First-principles data

Crystal & Space group & Case & Method & ΔH$_f$ [eV atom⁻¹] & measured \\
\hline
VFe intermetallic & I4/mcm & - & GGA-PBEsol & 0.06 & - \\
tungsten germanide (W$_2$Ge) & P4/nmm & - & r²SCAN & 0.07 & - \\
TiCoBi intermetallic & F-43m & - & r²SCAN & -0.27 & - \\
FeGa intermetallic & Pm-3m & - & GGA-PBEsol & -0.11 & - \\
Zr$_2$GeO$_6$ & P4$_2$/nmc & - & r²SCAN & -2.98 & - \\
KCN & P1 & - & r²SCAN & -0.33 & KCN (Fm-3m): formation enthalpy -113 kJ/mol (298 K) \\
cesium nickel arsenide (Cs$_2$NiAs$_2$) & Cmcm & - & r²SCAN & -0.55 & - \\
lanthanum bismuth oxide (LaBi$_3$O$_6$) & Cm & - & r2SCAN+rVV10 & -1.96 & - \\
Cu8In6RhSnO16 & P-1 & - & r²SCAN & -1.23 & - \\
strontium carbide (SrC$_3$) & R-3m & - & r2SCAN+rVV10 & -0.07 & - \\
aluminum phosphide (Al$_9$P) & Pm & spin-unpolarized & r²SCAN & -0.07 & - \\
Sb$_2$O$_3$ & C2/m & spin-unpolarized & r2SCAN+rVV10 & -1.36 & Sb4O6 (senarmontite, cubic, Fd-3m): formation enthalpy -336.8 kcal/mol \\
niobium nickel arsenide (NbNi$_2$As$_3$) & P-3m1 & - & r2SCAN+rVV10 & -0.49 & - \\
GaGeBi2 & Pm & - & r2SCAN+rVV10 & 0.05 & - \\
ordered Cs$_2$Te$_{0.5}$S$_{0.5}$ & I-4m2 & - & r2SCAN+rVV10 & -1.06 & - \\
delta-Gd$_2$Si$_2$O$_7$ & Pnma & - & r²SCAN & -3.44 & - \\